{"formula": "HfSSe(S-Hf-Se)/HfS2 in AbC AbC stacking, HfSSe on top and its atoms listed from the bottom", "case": "stacking order: bottom → top, anions: uppercase, in-plane lattices: strained to match", "xc": "optB86b-vdW", "remark": "not checked against measurements; sensitive to the choice of valence shells", "interlayer spacing d (between the facing atomic planes) [Å]": 2.954}
{"formula": "two GaSe-type In2SeTe layers, Te-In-In-Se (from the bottom) on Se-In-In-Te (from the bottom), AbbA BaaB stacked", "case": "sites labeled bottom to top, uppercase for anions and lowercase for cations", "xc": "rev-vdW-DF2", "remark": "not checked against measurements; sensitive to the choice of valence shells", "interlayer spacing d (between the facing atomic planes) [Å]": 3.310}